DFT results

HSE06-D3(BJ)//r2SCAN+rVV10 run on hydrogen-covered silicon (001) 2×1 surface, reaction Si3H8(g) + H* → Si2H5* + SiH4(g) (exchange with a surface group; the molecule's Si atom gives one of its own H atoms to the leaving group, and takes the surface's) at a surface Ge atom next to Si, 2.36 nm² slab cell (remark: not checked against measurements) finished: activation energy from the adsorbed state = 1.82 eV, ΔETS with reactants at infinite separation as reference = 1.16 eV, Eb,rev referenced to the adsorbed products = 2.10 eV, ΔE‡_overall, largest rise from any state to a subsequent one, desorption step included = 1.82 eV
ωB97M-V/SMD//B3LYP-D4 run on Si-N bond scission by aqueous NH₃ in Si(NHSiH₃)₂(OH)-NHSiH₃ (a model cluster for Si3N4), explicit solvation by 3 further H2O, 1 mol dm⁻³ etchant, by an associative mechanism (remark: this method missed its lab check; ωB97M-V's Si-N barriers are far below those from measured etch rates) finished: activation free energy at 25 °C (largest rise from the reactants or any earlier minimum) = 89.4 kJ mol⁻¹, base-10 logarithm of the per-bond Eyring rate in s⁻¹ at 25 °C and an etchant concentration of 1 mol L⁻¹ = -2.9, log10 k_Eyring (second order, per bond, k in L mol⁻¹ s⁻¹, dilute limit, 25 °C) = -2.9
GGA-PBEsol run on ZnInGaO4 (R3m), Ge on Zn's site, ordered model, charge +2 (remark: its small supercell probably lowers the symmetry) finished: germanium–oxygen distance for the 3 closest oxygen neighbors = 1.82 Å, harmonic germanium–oxygen stretch constant for the 3 closest oxygen atoms = 14.9 eV/Å², interatomic distance r(Ge–O) to the 4th closest O atom = 1.84 Å, Ge–O stretching force constant for the 4th nearest O atom = 12.4 eV/Å², interatomic distance r(Ge–O) to the 5th closest O atom = 2.37 Å, Ge–O stretching force constant for the 5th nearest O atom = -2.5 eV/Å²
HSE06 on r2SCAN geometries run on amorphous Ga-Zn oxide (Ga:Zn = 5:1), Ga atom (bonded to 5 O; 3.77 Å from the defect) at interstitial H (charge -1; as H on metal; nearest metals Ga at 1.5 Å, Ga at 2.0 Å, Ga at 3.2 Å, Zn at 3.3 Å and Ga at 3.6 Å) (remark: such values missed their lab check; a learned potential made the glass; usually not the lowest form at this charge; includes a lasting rearrangement of the glass; the sign means little, as η is near 1) finished: C_Q(⁷¹Ga) = 12.6 MHz
r²SCAN run on O-vacancy defect near the interface of an amorphous Al₂O₃ film on amorphous InGaZn₄O₇, 1.0 Å into the amorphous InGaZn4O7 from interface 1, total charge +2, reaction: H in the O vacancy + H on a nearby anion → the vacancy + H2 (remark: one path at one site in one model; only H's modes are counted; not checked against measurements) finished: ZPE correction to the forward barrier (H) = -0.130 eV, zero-point correction to the forward migration or reaction barrier for ²H = -0.092 eV, ZPE correction to the reverse activation energy (H) = 0.035 eV, zero-point contribution to the barrier of the back reaction with deuterium = 0.024 eV, zero-point vibrational energy (ZPVE) correction to the energy of reaction, with H = -0.165 eV, zero-point vibrational energy (ZPVE) correction to the energy of reaction, deuterium case = -0.116 eV
DD-RSH-CAM run on B₄C (Cm), interstitial Si (remark: a lower state may be missing; the guest may have taken a host atom's site; this method missed its lab check) finished: lowest stable charge state = -2 e
r²SCAN run on amorphous In₂O₃ (a-In₂O₃), O atom (bonded to 5 In; 2.95 Å from the defect) at an O vacancy (charge 0; the missing O was bonded to 3 In; nearest metals In at 1.5 Å, In at 1.8 Å, In at 3.0 Å, In at 3.6 Å and In at 3.7 Å) (remark: not checked against measurements; a learned potential made the glass; with the core hole its sign may differ) finished: O 1s XPS binding energy shift (initial-state approximation) referenced to the mean of all O sites in the defect-free film = 0.25 eV, ΔEB(O 1s, initial state) with respect to the same site in the defect-free cell = -0.02 eV
PBEsol ΔSCF on r2SCAN+rVV10 geometries run on NH₂- and NH-covered beta-phase Si₃N₄(0001) (6.0 and 6.0 per nm², respectively), Si atom (in ClHSi; bonded to H and Cl, and to 2 N of the surface) of the adsorbed product of the step N-H* + N-SiHCl2* → (N)2SiHCl* + HCl (earlier: SiHCl3 binds at N-H and loses Cl as HCl), adsorbed at an areal density of 0.67/nm² (remark: its lab check passed, but had no case like this; the product may have lower forms) finished: Si 2p3/2 BE (vs. E_vac of the adsorbate-free surface, one-point calibration to experiment) = 105.32 eV, ΔBE(Si 2p3/2) vs. the substrate peak = 0.77 eV
r²SCAN run on α-quartz GeO₂, defect pair of a missing Ge atom and interstitial H, charge -1, atom: O with 1 Ge at 1.68 Å, 1.6 Å from the defect finished: ground-state Bader charge of O = -1.22 e, change in O Bader charge relative to the perfect crystal = 0.04 e
GGA-PBEsol run on wurtzite AlN alloyed with Sc at 37.5% of the cation sites, zero stress, one Al₃₀Sc₁₈N₄₈ SQS supercell, coherent switching path through the planar layered-hexagonal structure (remark: the same calculation in r2SCAN+rVV10 missed its lab check; probably an upper bound; real films switch at far lower fields) finished: intrinsic coercive field from max. dE/dP along the path, forward switching = 6.6 MV/cm, intrinsic coercive field from the maximum slope of the switching path, backward = 6.7 MV/cm
r²SCAN run on monoclinic ZrO₂, substitutional Ru impurity at the Zr site, μ_tot(q = 0) = 2 μB, μ_tot(q = -1) = 1 μB finished: configuration coordinate displacement ΔQ for the 0/-1 transition = 1.27 amu^½ Å, largest atom displacement on changing charge state, 0/-1 = 0.11 Å
HSE run on amorphous indium zinc oxide (In:Zn = 1:3 in atomic ratio) with interstitial oxygen, at a site where it rests at charge 0 as a peroxide ion, with O bonded to Zn at 2.08 Å, In at 2.27 Å, and O bonded to Zn at 2.02 Å, Zn at 2.02 Å, Zn at 2.05 Å (remark: a learned potential made the glass; not checked against measurements, and a related check on crystals missed; one site in one model; includes a lasting rearrangement of the glass) finished: (2−/0) level relative to the valence band maximum = 1.32 eV